First-principles data

formula & space group & case & functional & largest atomic spin magnetic moment [μ_B] \\
\hline
2H-VSe2 & P63/mmc & sheet, 2 layers & HSE03 & 1.344 \\